Computed values

LaMg₃Rh (10-1) surface in P2₁/m, no. 11, La termination above 2 Mg / r2SCAN / tensile surface stress τ averaged over in-plane directions: 1.0 N/m
marcasite lithium superoxide (001) surface in Pnnm, no. 58, LiO₂ termination above LiO₂ / r2SCAN / tensile surface stress τ averaged over in-plane directions: 0.1 N/m
Ba₆Ga₅N (10-11) surface in R-3c, no. 167, half a plane of N termination above Ga / r2SCAN / tensile surface stress τ averaged over in-plane directions: 0.3 N/m
C₃Hf₄O (201) surface in Cmmm, no. 65, C3Hf4O termination above C3Hf4O / r2SCAN / tensile surface stress τ averaged over in-plane directions: 2.7 N/m
AsSc₄Te₄ (001) surface in C2/m, no. 12, Te termination above Sc and Te / r2SCAN+rVV10 / tensile surface stress τ averaged over in-plane directions: 0.3 N/m
L21 GaNi₂Sc (110) surface, GaNi2Sc termination above GaNi2Sc / r2SCAN / tensile surface stress τ averaged over in-plane directions: 2.7 N/m
Pt₂Sr (100) surface in Fd-3m, no. 227, half a plane of Pt termination above Sr / r2SCAN / tensile surface stress τ averaged over in-plane directions: 1.7 N/m
Au₂F₈La (001) surface in I422, no. 97, half a plane of Au termination above 4 F / r2SCAN / tensile surface stress τ averaged over in-plane directions: -1.5 N/m
BaCa₃Zn₂ (100) surface in P4mm, no. 99, half a plane of Ca₂Zn termination above BaCaZn / r2SCAN / tensile surface stress τ averaged over in-plane directions: 0.2 N/m
CoLaSb₂ (101) surface in P4/nmm, no. 129, Sb termination above CoSb / r2SCAN / tensile surface stress τ averaged over in-plane directions: 0.8 N/m
BCuTi (100) surface in Cmcm, no. 63, BCuTi termination above BCuTi / r2SCAN / tensile surface stress τ averaged over in-plane directions: 0.6 N/m
MnNb₃S₆ (0001) surface in P6₃22, no. 182, half a plane of Mn termination above 3 S / r2SCAN / tensile surface stress τ averaged over in-plane directions: -0.1 N/m
Ru₂Y₅ (110) surface in C2/c, no. 15, Y termination above Ru / r2SCAN / tensile surface stress τ averaged over in-plane directions: 0.0 N/m
La5RuPb3 in P63/mcm, (10-10) surface, ending in Pb over La / r2SCAN / tensile surface stress τ averaged over in-plane directions: 0.3 N/m
HfTi4Bi4 in I4/m, (100) surface, ending in Bi over Ti / r2SCAN / tensile surface stress τ averaged over in-plane directions: 0.4 N/m
Fe7(PO4)6 in P-1, (010) surface, ending in O (out of FeO3) over FeO2 (out of FeO3) and P / r2SCAN+U / tensile surface stress τ averaged over in-plane directions: 2.1 N/m